Calculated properties

* Ca₂Zr₇O₁₆ [No. 148]: r2SCAN meta-GGA electronic contribution to the dielectric constant 4.48, lowest optical phonon frequency at Γ 116 cm-1, highest phonon frequency at Γ with the non-analytical term correction 785 cm-1, mean polar phonon frequency 251 cm-1
* PtSiS [No. 29]: HSE06 hybrid DFT calculated minimum direct band gap 2.41 eV, mass density 8.79 g/cc, energy above the convex hull of competing phases -53 meV per atom
* SnF₃ [No. 148]: a fit to the RPA's screening (on r2SCAN's bands) inverse screening length 1.29 Å⁻¹
* RbCuHfTe₃ [No. 63]: r2SCAN+rVV10 mass density 6.57 g/cc, energy above the convex hull of competing phases -14 meV per atom, cohesive energy (E_coh) 4.10 eV atom⁻¹
* K₂Cu₃Se₃ [No. 193], (112̄2) surface: r2SCAN+rVV10 WF 3.34 eV
* La₂BiO₂ [No. 139]: r2SCAN, for the best-conducting or the mean polarisation lowest plasmon energy ħω_p (highest-conductivity or averaged polarization) 2.04 eV
* TiAl3-type NbGa₃, spin-orbit: if heavy: r2SCAN meta-GGA electrical resistivity of a square nanowire 8 nm wide at 300 K (r2SCAN, with any SOC correction) 65.0 uOhm cm
* LiGe₂SbTe₄ [No. 160]: r2SCAN+rVV10 K_0 38 GPa
* VNiPt₂ [No. 59], (010) surface, ISPIN = 1: r2SCAN meta-GGA WF 5.15 eV
* PbCO₃ [No. 155]: rev-vdW-DF2 mass density 5.89 g/cc, energy above the convex hull of competing phases 41 meV per atom; vs measured: PbCO3 (cerussite, Pnma): density 6.55 g/cm³ (from specific gravity)
* tetragonal LaVO₄: Boltzmann equation in r2SCAN+U off-diagonal share of the phonon thermal conductivity at 600 K in an r2SCAN+U BTE calculation 10.52 %, κ_L,max/κ_L,min at 600 K from the r²SCAN+U phonon BTE 1.41, κ_lat along the lowest-conductivity axis (T = 600 K, BTE, r²SCAN+U) 3.57 W/(m K), mean relative phonon linewidth at 600 K (BTE, r2SCAN+U) 4.42 %, mean phonon thermal conductivity κ_ph at 600 K calculated using r2SCAN with a Hubbard U correction 4.05 W/(m K)
* MgBeSiO₄ [No. 62]: r2SCAN, of the electrons alone, at long wavelengths Δn 0.017, refractive index n 1.650
* ThAsH [P-6m2], temperature: 300, mass of: As, mass: 30.0: Boltzmann equation in r2SCAN, with As's mass set to 30 wave-like tunneling fraction of the lattice thermal conductivity at 300 K from the Boltzmann transport equation in r2SCAN with the mass of one element altered 0.03 %, four-phonon scattering fraction for heat-carrying modes at 300 K from the Boltzmann transport equation with r2SCAN and an altered atomic mass for one element 5.4 %, phonon MFP at 50% κ_L accumulation at 300 K from the r2SCAN BTE with the atomic mass of one element modified 150.5 nm, κ_L along a at 300 K (BTE, r2SCAN, one element's mass modified) 35.17 W/(m K), r2SCAN lattice thermal conductivity κ_lat in the b direction at 300 K from the Boltzmann transport equation with one element's mass altered 35.17 W/(m K), c-axis lattice thermal conductivity at 300 K from the Boltzmann transport equation in r2SCAN with the atomic mass of one element altered 29.82 W/(m K)
* NaAlBiSb₃ [No. 62], temperature: 300: r2SCAN+rVV10 lattice thermal conductivity along [001] at 300 K obtained by solving the BTE with r2SCAN force constants 0.49 W/(m K)
* NbSbF₁₀ [No. 2]: the Bethe-Salpeter equation for an X-ray absorption spectrum (on r2SCAN's bands) (remark: at one of F's 10 sites) Bethe–Salpeter F 1s photoabsorption cross section at the lowest-energy peak 1.75 Mb
* MoSeS [No. 187], temperature: 300: Boltzmann equation in r2SCAN+D4 direction-averaged lattice contribution to the thermal conductivity at 300 K from Boltzmann transport theory at the r2SCAN level 46.66 W/(m K), r2SCAN BTE phonon thermal conductivity κ_ph in the direction of poorest heat conduction at 300 K 1.15 W/(m K), maximum-to-minimum directional phonon thermal conductivity ratio at 300 K from vdW-corrected r²SCAN 60.4, mean relative phonon linewidth at 300 K (dispersion-corrected r2SCAN) 0.3 %, r2SCAN BTE coherent share of κ_lat at 300 K 0.00 %